compound; space group; system; method; remark; bulk modulus [GPa]
tetragonal Sc-Zn-Bi compound ScZnBi; I4/mmm; -; PET-MAD-S 1.6 (machine-learned potential); -; 59
monoclinic copper tin chloride CuSnCl3; Pm; -; PBEsol; -; 14
Ru2Te; P63/mmc; -; SevenNet-l3i5 (machine-learned potential); -; 152
UNi2P2O10; P-1; -; PET-OMat-S (machine-learned potential); -; 95
orthorhombic CrSbO4; Cmmm; -; r2SCAN; -; 231
trigonal zinc iridium fluoride ZnIrF6; P-31c; -; PBEsol; -; 43
hexagonal Zr-Pt-In compound ZrPtIn; P-62m; -; MACE-MPA-0 (machine-learned potential); -; 129
Hg2ZnO3; Cmc21; -; PBEsol; -; 107
trigonal cadmium mercury sulfide Cd2HgS3; P3m1; -; r2SCAN; -; 60
rhombohedral Ba-Hg-Pb compound Ba4HgPb2; R-3m; on the lattice of Sr4HgPb2; PBEsol; -; 37
SrGa2As2; P63/mmc; -; PBEsol; -; 57
TiPdAl; P63/mmc; -; HSE06; -; 149
HfTiNi; Pnma; -; PBEsol; -; 149
tetragonal Co-Ni-Ti compound CoNi5Ti; I4mm; -; EAM (force field); -; 142
monoclinic scandium iron carbide Sc2FeC2; C2/m; -; PET-OMat-S (machine-learned potential); -; 130
CaGd3Se4; Cmmm; -; PBEsol; not the ground state; 70
alpha-Ta2C; -; -; HSE06; -; 279
Sc2Rh4Ag2B; I4/mmm; -; MACE-MPA-0 (machine-learned potential); -; 146
trigonal silver nickel indium antimonide AgNi2InSb; P3m1; -; PET-OMat-S (machine-learned potential); -; 102
NpOs2Si2; I4/mmm; -; MACE-MPA-0 (machine-learned potential); -; 166
monoclinic TeAsBr; P21/m; -; r2SCAN+D3(BJ); -; 23
orthorhombic Co-Pd-Cu compound Co4Pd3Cu; Immm; -; EAM (force field); -; 170
hexagonal strontium magnesium germanide SrMgGe4; P6/mmm; -; r2SCAN; -; 49
cubic Co-Au compound CoAu7; Fm-3m; -; PBEsol; not the ground state; 168
LiScNiSi; F-43m; -; HSE06; -; 118
rhombohedral SiCl3; R-3; -; HSE06+D3; -; 5
Ti3GeO; Pm-3m; on the lattice of Ti3PbO; PBEsol; -; 103
Mg3CdO4; R-3m; -; MACE-MPA-0 (machine-learned potential); -; 144
triclinic AlAgClBr3; P1; -; PET-MAD-S 1.6 (machine-learned potential); -; 8
Ca2CdO3; Immm; on the lattice of Ca2MgO3; MACE-MPA-0 (machine-learned potential); -; 162
rhombohedral sodium beryllium zinc phosphide NaBe2Zn2P3; R-3m; R-3m order with 100% unlike pairs; PBEsol; -; 62
trigonal titanium carbide Ti6C; P-31m; -; HSE06; -; 143